Computed values

r2SCAN gives Cu solute at the (20-21)[1-210] symmetrical tilt grain boundary in hcp Ru (substituting on the most compressed Ru site, one solute atom per 0.72 nm²) (remark: this method missed its lab check) a solute segregation energy, referenced to a substitutional site in bulk Ru (negative values favour segregation) of -0.35 eV.